Computed values

DFT-PBEsol predicts that K2PF5 (space group I4mm) has a modulus of rigidity (Hill average) of 9.17 GPa, a polycrystalline Young's modulus (Hill) of 23.84 GPa, a c11 of 33.76 GPa, a c12 of 11.14 GPa and a c13 of 13.68 GPa.

vdW-DF2 gives Sr2AuO2Cl (space group R-3m) a modulus of rigidity (Hill average) of 16.91 GPa, a polycrystalline Young's modulus (Hill) of 45.58 GPa, a c11 of 79.33 GPa, a c12 of 41.47 GPa and a c13 of 32.16 GPa.